Simulation summary

Within a learned potential, NbFeBa2O6 [Fm-3m] (pair: Fe Nb) is found to have a cost of the cheapest exchange of two atoms by a learned potential, in cells that it relaxed and DFT didn't of 0.32 eV and a height of the lowest other order in the smallest cells, or in any if it lies clearly below the crystal, by a learned potential, in cells that it relaxed and DFT didn't of 0.0 meV per atom.